Computed values

DD-RSH-CAM run on ferroelectric lithium niobate, Nb-site C (remark: this method missed its lab check) finished: highest stable charge = 3 e, lowest stable charge = -1 e